[r2SCAN+rVV10] WSi2N4 on MoSeS: binding energy = 19.33 meV/Å², spacing = 3.337 Å, interface dipole = -0.141 eV
[r2SCAN+rVV10] tetragonal Hf3Te2 (001) grown on cubic InSb (110): shortest distance across = 3.72 Å, interface dipole = -0.19 eV
[r²SCAN] MgY on top of ZnO (000-1): interface energy = -9.99 J/m²
[r2SCAN with hybrid band edges] 4H-SiC/amorphous Al0.9Si0.1O0.34N0.8 interface (remark: a learned potential made the glass; this method failed a lab check: barrier for electrons): electron barrier = 0.412 eV